orthorhombic Nb₃Mo₂Ru in Cmmm, No. 65, under biaxial strain of +0.75% in the (001) plane by DFT (PBEsol) → volume 16.1 Å³/atom
trigonal Cd₆S₂SeTe₃ in P3m1, No. 156, under uniaxial strain of -1% in the [0001] direction by Stillinger-Weber (force field) → volume 29.5 Å³/atom
rhombohedral MnTeS₂ in R3̄m, No. 166, under biaxial strain of -1% in the (0001) plane by DFT (PBEsol) → volume 18.8 Å³/atom
orthorhombic SrCu₂O₃ in Cmmm, No. 65 by BEEF-vdW → volume 14.0 Å³/atom